{"formula": "Ta-for-Co substitution at the coincidence-site-lattice interface of CoSi2(111) (Si-terminated) and β-Si3N4(0001)", "case": "solute coverage 1 atom per 0.49 nm², 4:1 coincidence cell, 0° rotation, Si3N4 strained -1.2% and -1.2%", "xc": "r²SCAN", "remark": "not checked against measurements; an idealized interface, with no sites tried inside the Si3N4; depends on the coverage, as the cell is narrow", "segregation energy from its most stable form, off the lattice sites beside an empty Co site, in bulk CoSi2 (negative if bound) (most stable site) [eV]": -1.07}